DFT results

formula, symmetry, case, theory, atomic volume [Å³ per atom]
Ag2HgSnTe3S, Cm, -, HSE06+D3, 29.6
Zr15GeO32, P1, -, r²SCAN, 11.7
Ag2MgSiTe4, I-42m, -, r2SCAN+rVV10, 30.8
YNi3Sn2, P-62m, -, r²SCAN, 17.3
NaZr63, Im-3m, -, MS2, 22.7
Ca12RuV7O32, P1, -, PBE0, 13.2
La2ZrO5, C2/c, spin-paired calculation, r²SCAN, 15.3
UCu5In, Pnma, -, r²SCAN, 15.4
Pd3PtBi4, Cm, -, r²SCAN, 21.5
Ca3AgAl3Ge2, P-62m, -, r2SCAN+rVV10, 20.8
Ca3Pt2Ga2, Pbcm, -, r²SCAN, 22.3
Mg36O, P3m1, spin-paired calculation, r²SCAN, 22.2